First-principles data

formula & space group & system & theory & result & experiment \\
\hline
ZrGe2O6 & #162 & - & hybrid DFT (HSE06) & computed E_g 5.33 eV & - \\
clinoenstatite (MgSiO3) & P21/c & - & DFT (r2SCAN) & crystal density 3.15 g/cm3; energy relative to competing phases 110 meV per atom; cohesive energy 5.94 eV per atom & density = 3.19 g/cm³ (clinoenstatite) \\
CdVO3 & #62 & - & DFT (r2SCAN) & heat of formation -2.13 eV per atom & - \\
YCdIn & #164 & - & DFT (r2SCAN) & net magnetization 0.00 μ_B/atom & - \\
YV2Ga4 & I4/mmm & - & DFT (r2SCAN) & heat of formation -0.51 eV per atom & - \\
Fe6AlGe & #123 & - & DFT (r2SCAN) & anisotropy field μ0H_A (self-consistent r2SCAN) 3.0 T; self-consistent r2SCAN magnetic hardness parameter 0.91; theoretical limit of the maximum energy product (self-consistent r2SCAN) 652 kJ/m³; r²SCAN-calculated μ_0M_s 1.81 T & - \\
K2CoPt2S4 & C2/m & - & hybrid DFT (HSE06) & computed E_g 1.99 eV & - \\
cubic Na2S(111) surface & - & - & r²SCAN+rVV10 & surface energy γ 0.36 J/m2 & - \\
half-Heusler LiMgSb & - & - & DFT (r2SCAN) & heat of formation -0.49 eV per atom & - \\
Na2BeSe2 & #72 & - & diffusion Monte Carlo on cohesion (with LDA's fixed nodes) & diffusion Monte Carlo cohesive energy 3.33 eV per atom & - \\
Al2O3 & Pbcn & (100) surface & DFT (r2SCAN) & valence band maximum below the vacuum level 6.34 eV & - \\
Cs3PrSb2O6 & #164 & - & r²SCAN+rVV10 & bulk modulus 40 GPa & - \\